Simulation summary

| formula | space group | functional | remark | formation energy [eV/atom] |
|---|---|---|---|---|
| La2TaN3O | Immm | r2SCAN | - | -2.02 |
| arsenopyrite-type RhSb<sub>2</sub> | - | vdW-DF3-opt2 | doubtful: it includes the strain energy of another functional's geometry | -0.43 |
| In<sub>3</sub>NP<sub>2</sub> | No. 44 | PBEsol | - | -0.06 |
| Na<sub>3</sub>LiMn<sub>2</sub>Br<sub>4</sub>Cl<sub>4</sub> | No. 6 | HSE06 | - | -1.69 |
| TiW<sub>4</sub> | No. 87 | MS-PBEl | doubtful: it includes the strain energy of another functional's geometry | -0.08 |
| Rb<sub>2</sub>SrZn<sub>2</sub>Se<sub>3</sub>S | No. 8 | revTPSS | doubtful: it includes the strain energy of another functional's geometry | -1.22 |
| Sn<sub>2</sub>Te<sub>3</sub> | No. 166 | MS1 | doubtful: it includes the strain energy of another functional's geometry | -0.18 |
| Al<sub>2</sub>TeSe<sub>4</sub> | No. 87 | PBEsol | - | -0.60 |